Calculated properties

Task: estimate the r²SCAN result for In-site-doped InAs (F-43m) with 2.8×10²⁰ Mg atoms per cm³ (1.56% of that sublattice) (periodic array of neutral dopants, at the undoped r2SCAN+rVV10 lattice, no spin-orbit coupling) (remark: the same calculation in HSE06 missed its lab check).
Answer: computed change in the gap between the host-like VBM and CBM on doping 0.035 eV

Q: What does LAK on r²SCAN geometries give for an O atom (bonded to 2 In and 2 Zn; 3.86 Å from the defect) at an O vacancy holding two H (charge +2; as one H on metal and a hydroxyl; the missing O was bonded to 1 In and 3 Zn; nearest metals Zn at 2.0 Å, Zn at 2.3 Å, Zn at 2.4 Å, In at 2.4 Å and Zn at 3.2 Å) in amorphous indium zinc oxide with an atomic In:Zn ratio of 1:3 (remark: such values missed their lab check; a learned potential made the glass)?
A: The ¹⁷O quadrupolar coupling constant C_Q is 0.81 MHz.

Q: What does r²SCAN+rVV10 give for MeOH adsorbed on Si0.5Ge0.5(100)-(2×1), with one H on each dimer atom (coverage 0.82 per nm², intact) (remark: one random arrangement of the alloy)?
A: The total Bader charge summed over the adsorbate atoms, net of nuclear charge is -0.03 e and the ΔE_vac on adsorption is -0.25 eV.

Task: estimate the optB88-vdW//r²SCAN+rVV10 result for the reaction F* + HfCp(NMe2)3 → NMe2* + Hf(C5H5)F(NMe2)2 (HfCp(NMe2)3 = (cyclopentadienyl)tris(dimethylamido)hafnium) on a-SiO₂ (F coverage: 4.1 nm⁻²) (1.45 nm² cell) (remark: r2SCAN+rVV10 missed its lab check on barriers; a higher saddle may lie on the way; a lower path may exist; one patch of a glass that a learned potential made; the slab has a lower form).
Answer: activation energy from the adsorbed state -0.04 eV, energy of the transition state with respect to the separated reactants -1.07 eV and maximum barrier from a local minimum on the reaction path 0.08 eV

Task: estimate the r²SCAN molecular dynamics result for a knocked-on nitrogen atom in Si₃N₄ (β-Si3N4 structure, off the threefold axes, bonded to 3 Si, 182-atom cell at 0 K, kicked about 3° off [-1010], 55° from pointing at a bonded neighbour, on a line that passes 0.5 Å from the N atom 4.1 Å ahead, one trajectory after a recoil of 17.2 eV).
Answer: recoil atom displacement after 26.73 fs 2.60 Å, recoil atom displacement after 39.31 fs 3.23 Å, recoil atom displacement after 60.37 fs 3.15 Å, recoil atom displacement after 88.11 fs 3.79 Å, recoil atom displacement after 130.75 fs 3.95 Å and recoil atom displacement after 195.06 fs 3.29 Å

Q: What does r²SCAN ΔSCF on r²SCAN+rVV10 geometries give for a C atom (in C6H15O3Si; bonded to 2 H, O and C; one of 3 alike) of the adsorbed product of the step O-H* + Si(OEt)4 → O-Si(OEt)3* + EtOH on hydroxylated α-Al2O3(0001), with 15.3 bridging OH per nm² (coverage 0.73 per nm²) (remark: its lab check passed, but had no case like this; the product may have lower forms)?
A: The C 1s binding energy (referenced to the vacuum level of the adsorbate-free surface, calibrated to one measured line) is 291.33 eV.

Task: estimate the r²SCAN+rVV10 result for the reaction In* + 3 F* + SiH4(g) → In vacancy + InHF2(g) + SiH3F(g) at a top In atom (originally bonded to 6 F) on InF₃ (011̄2) (1.17 nm² cell) (remark: this method missed its lab check on which materials etch).
Answer: overall reaction energy, normalised to the number of atoms removed 4.00 eV

Task: estimate the a collision-limit estimate on PBE0-D3(BJ) result for the gas-phase reaction [GaMe2Cl]2 → 2 GaMe2Cl (remark: not checked against measurements).
Answer: common logarithm of an upper bound on the high-pressure-limit rate constant in s⁻¹ at 200 °C 7.0, common logarithm of an upper bound on the high-pressure-limit rate constant in s⁻¹ at 300 °C 9.0 and common logarithm of an upper bound on the high-pressure-limit rate constant in s⁻¹ at 400 °C 10.4

Task: estimate the B3LYP-D4/C-PCM result for the Si(NHSiH₃)₃-NH₂ cluster model of silicon nitride at the third transition state of NH₃-mediated Si–N bond hydrolysis in water (3 further explicit waters, etchant at 1 mol/L, associative path; at this point: Si-N breaks).
Answer: length of the Si–N bond to the leaving group 2.463 Å and imag. freq. (abs. value) 104 cm⁻¹

Task: estimate the detailed balance with unit sticking on rev-vdW-DF2 result for SiCl3OC(CH3)(CHC(CH3)(O)) adsorbed on Ru/Si-terminated CsCl-type RuSi(110) (remark: this method missed its lab check on binding energies; a lower, chelated state may have been missed).
Answer: log₁₀ of the desorption rate coefficient in s⁻¹ at 200 °C 7.5, log₁₀ of the desorption rate coefficient in s⁻¹ at 300 °C 9.6 and log₁₀ of the desorption rate coefficient in s⁻¹ at 400 °C 11.1

Task: estimate the LAK on r²SCAN geometries result for a Zn atom (neighbours O at 1.89, 1.96 and 2.11 Å; H at 1.59 Å; nearest metal Ga at 2.92 Å; 1.59 Å from the defect) at interstitial H (charge -1; as H on metal; nearest metals Zn at 1.6 Å, In at 1.9 Å, Zn at 2.6 Å, Ga at 3.0 Å and In at 3.3 Å) in amorphous InGaZnO4 (remark: such values missed their lab check; a learned potential made the glass; usually not the lowest form at this charge).
Answer: ⁶⁷Zn quadrupolar coupling constant C_Q 26.2 MHz and ηQ 0.87

Q: What does ωB97M-V//ωB97X-D3(BJ) give for the gas-phase dissociation CF3C≡CF⁺ → CF3CC⁺ (rearranged) + F (parent molecule: tetrafluoropropyne) (remark: not checked against measurements)?
A: The E_diss at 0 K is 4.11 eV.

Task: estimate the rev-vdW-DF2 result for the loss of one Br atom from adsorbed SiBr(CH₃)₃ to the Mo(110) surface, leaving Si(CH₃)₃* and Br*.
Answer: r(Si···Br) of the scissile bond in the transition structure 2.63 Å, rigid-slab imaginary frequency at the first-order saddle point, given as a positive number 92 cm⁻¹, net Bader charge of the adsorbate at the transition state -0.19 e and E_ZPE(TS) − E_ZPE(IS) -0.02 eV

Task: estimate the PBE0-D3(BJ)/SMD//B3LYP-D4 with no outer waters result for the aqueous conversion of [CoCl5(OH)]³⁻ (octahedral, singlet) to [CoCl5(OH)]³⁻ (octahedral, quintet) (remark: not checked against measurements; a closed shell was kept, though an open one is lower).
Answer: standard Gibbs free energy change at 25 °C -49.1 kJ mol⁻¹

Task: estimate the rev-vdW-DF2 result for In(CH3)3/Ru(0001) (clean surface) (coverage 0.99 per nm², reacted: split into InCH3 (on Ru) and 2 × CH3 (on Ru), 2 In-C bonds opened).
Answer: closest bonding distance of adsorbate In to surface Ru 2.71 Å

Task: estimate the DD-r²SCAN result for Ru incorporated on the Zr sublattice in monoclinic ZrO₂ (net spin 1 μB at charge -3 and 0 μB at charge -4, in a metastable form at charge -3) (remark: one charge is never the lowest (negative U); a lower electronic state was found; one vibration describes it poorly; such values missed their lab check).
Answer: dimensionless Huang–Rhys coupling constant S for the defect relaxing in charge state -3 from its charge -4 geometry 54, energy of the effective phonon mode at charge -3, 1D configuration coordinate for the -3/-4 transition 29 meV, dimensionless Huang–Rhys coupling constant S for the defect relaxing in charge state -4 from its charge -3 geometry 53 and energy of the effective phonon mode at charge -4, 1D configuration coordinate for the -3/-4 transition 28 meV

Q: What does RPBE//rev-vdW-DF2 give for the conversion of adsorbed CH₂C(N)CHO and adsorbed oxygen into adsorbed CH₂C(N)CO and adsorbed OH on Cu(111)?
A: The activation energy relative to the separately adsorbed reactants is 1.41 eV.

Task: estimate the r²SCAN result for interstitial Cu in cubic Sc2O3 (space group Ia-3).
Answer: Bader charge of the Cu atom in charge state +3 1.22 e, Bader charge of the Cu atom in charge state +2 1.00 e and Bader charge of the Cu atom in charge state +1 0.63 e

Task: estimate the PBE0-D3(BJ)/SMD//B3LYP-D4 result for HF-induced Si–H bond rupture in SiH₃-H in aqueous media (3 further explicit waters, etchant at 1 mol/L, associative path) (remark: this method missed its lab check; in ωB97M-V/SMD it lies below a neighboring minimum, so is no barrier from that side).
Answer: free energy of TS1 with respect to the isolated reactants at 25 °C (Si–F formation with 2 H transfers) 79.7 kJ mol⁻¹ and ΔG(separated reactants → TS2) for Si–H bond cleavage with transfer of H at 25 °C 68.9 kJ mol⁻¹

Task: estimate the RPBE//rev-vdW-DF2 result for SiClOC(CH₃)(CHC(CH₃)(O))/IrSi(011) (Si-terminated, cell axes b < a < c) (remark: the same calculation in rev-vdW-DF2 missed its lab check).
Answer: formation energy relative to CH₄(g), H₂O(g), SiH₄(g), HCl(g) and H₂(g) 3.67 eV

Task: estimate the RPBE at r²SCAN's lattice result for a substitutional C atom adjacent to Ni at an interstitial site in Si (charge 0, Cs symmetry) (remark: further local modes may be missing).
Answer: average C–Si bond length (4 bonds of the defect C, 64-site supercell, single k-point) 2.009 Å

Task: estimate the RPBE//rev-vdW-DF2 result for OH adsorbed on Co(0001) (0.85 nm² cell) (remark: not checked against measurements; at best metastable in rev-vdW-DF2).
Answer: ΔEf per adsorbate at 11.8 nm^-2 vs. H₂O(g) and H₂(g), mean 0.25 eV and ΔEf per adsorbate at 14.1 nm^-2 vs. H₂O(g) and H₂(g), mean 0.39 eV

Task: estimate the RPBE//rev-vdW-DF2 result for CH₃F_ads on rhodium (111) (remark: the same calculation in rev-vdW-DF2 missed its lab check).
Answer: adsorption energy ΔE_ads (exothermic negative) 0.14 eV and E_form (ref. CH₄(g), HF(g), H₂(g)) 1.34 eV

Q: What does PBE0-D3(BJ)//ωB97X-D3(BJ) give for gaseous SeMe(iPr) (name: isopropyl(methyl)selenium)?
A: The vertical IP is 8.00 eV.

Task: estimate the r²SCAN ΔSCF result for an O atom (of a hydroxyl; neighbours Zn at 2.02 Å (which has 4 O), In at 2.19 Å (6 O); H at 0.993 Å; 0.99 Å from the defect) at interstitial H (charge -1; as a hydroxyl; nearest metals Zn at 2.5 Å, Zn at 2.5 Å, Zn at 2.6 Å, In at 2.6 Å and In at 2.6 Å) in amorphous indium zinc oxide with an atomic In:Zn ratio of 1:1 (remark: a learned potential made the glass; metals trap two of the electrons, and in HSE06 such forms are almost never as stable as charge +1; without the cell's charged background, about 0.2 eV higher per unit of positive charge).
Answer: O 1s chemical shift in binding energy, referenced to the average of all O sites in the defect-free film 0.44 eV

Q: What does r²SCAN ΔSCF give for C incorporated on the O sublattice adjacent to Si incorporated on the Ga sublattice in β-Ga₂O₃ (charge -1, on the O site with 4 Ga at 1.87 to 2.07 Å and the Ga site with 4 O at 1.84 to 1.87 Å, atom: Ga with 1 C at 1.95 Å and 5 O at 1.97 to 2.24 Å, 2.0 Å from the defect) (remark: such values missed their lab check, which had only other elements)?
A: The gallium 2p core-electron binding energy minus its value at the same site in the defect-free lattice is -1.17 eV, the ΔEB(Ga 2p) relative to the perfect-crystal Ga site average is -1.22 eV, the initial-state Ga 2p binding-energy shift with respect to the corresponding site in the pristine crystal is -0.90 eV and the final-state term of the Ga 2p CLS (referenced to the equivalent site in the defect-free bulk) is -0.27 eV.

Task: estimate the ωB97M-V//ωB97X-D3(BJ) result for the entrance-channel complex of the gas-phase Al(CH₃)₃ + OH → Al(CH₂)(CH₃)₂ + H₂O abstraction (doublet) (remark: not checked against measurements).
Answer: 298 K enthalpy referenced to the isolated reactants -217.9 kJ mol⁻¹

Task: estimate the r²SCAN + Landauer transport result for the Σ5 (310) symmetric tilt grain boundary about the [001] axis in L12 Al₃Sc, with Al substituting for Sc (0.95 solute atoms per nm²) (remark: this method missed its lab check on pure metals' clean boundaries; may not be converged).
Answer: segregation-induced change in GB specific resistance -0.080 fΩ m², resistance-area product 1.71 fΩ m², mean reflection coefficient for electrons 49.7 % and areal Landauer conductance 0.2910 ×10¹⁵ S/m²

Q: What does transition-state theory on r²SCAN+rVV10 give for the reaction Si-N + H2 → Si-H + H-N of one molecule with one Si-N bond in non-crystalline Si₂N₂O (at one 1.77 Å bond picked for a low transition state, with the attacked Si bonded to 4 N, and the leaving N to 3 Si at angles of 120° and 132° to the bond) (remark: not checked against measurements; a learned potential made the glass; other bonds change too; may be several orders of magnitude too high; the highest of 2 saddles; rough, as the saddle's unstable mode wasn't resolved; no tunnelling or back reaction)?
A: The log10 rate coefficient (s⁻¹, molecule already at the bond, 25 °C) is -1.4 and the log10 per-bond rate (s⁻¹, equilibrated with 1 bar of gas, 25 °C) is -17.6.

Q: What does HSE06 on r²SCAN geometries give for an O atom (neighbours Zn at 1.89 Å (which has 5 O), Ga at 1.92 Å (4 O), Zn at 1.97 Å (4 O), In at 2.45 Å (6 O); 3.93 Å from the defect) at an O vacancy (charge +2; the missing O was bonded to 2 In, 1 Ga and 1 Zn; nearest metals In at 2.2 Å, Ga at 2.3 Å, In at 2.3 Å, Zn at 2.9 Å and Zn at 3.4 Å) in In-Ga-Zn oxide (amorphous, 2:1:3 metal atomic ratio) (remark: such values missed their lab check; a learned potential made the glass; includes a lasting rearrangement of the glass)?
A: The ¹⁷O quadrupolar coupling constant C_Q is -1.85 MHz and the ηQ is 0.60.

Task: estimate the r²SCAN-D4//ωB97X-D3(BJ) result for dissociative electron capture by gaseous WO(OH) to give W(OH)⁻ and atomic oxygen (remark: not checked against measurements).
Answer: thermochemical threshold Eth(0 K) 7.13 eV

Task: estimate the r²SCAN result for an In atom (bonded to 5 O; 2.06 Å from the defect) at an O vacancy (charge 0; the missing O was bonded to 3 In and 1 Ga; nearest metals In at 2.1 Å, In at 2.1 Å, Ga at 2.2 Å, In at 2.4 Å and In at 2.6 Å) in In-Ga-Zn oxide (amorphous, 3:1:1 metal atomic ratio) (remark: such values missed their lab check, which had only other elements; a learned potential made the glass; it may ionize in a larger cell).
Answer: ¹¹⁵In nuclear quadrupole coupling constant (C_Q) -207 MHz and ηQ 0.82